When hexagonal Hf2CSb [P6_3/mmc, No. 194] is calculated with MS1, the density of states within about 0.2 eV of the Fermi energy is 0.424 states/eV per atom. When monoclinic ordered In0.625Al0.375Sb [Cm, No. 8] is calculated with HSE, the average of the 4 shortest interatomic distances from the Sb site is 2.773 angstrom.